Calculated properties

AgCdGaTe3 in Cm / Boltzmann equation in the hybrid HSE06 / proportion of lattice thermal conductivity due to interband phonon tunnelling at 300 K (Boltzmann transport, HSE06): 3.00 % / κ_L,max/κ_L,min at 300 K (HSE06, BTE): 1.15 / lattice thermal conductivity along the least conductive direction at 300 K (BTE, HSE06): 2.13 W/m·K / phonon ⟨Γ/ω⟩ at 300 K (HSE06, BTE): 2.90 % / directionally averaged HSE06 κ_L at 300 K: 2.3 W/m·K
potassium palladium selenide K2Pd3Se4 in Fddd / r²SCAN+rVV10 / computed VBM–CBM gap: 0.90 eV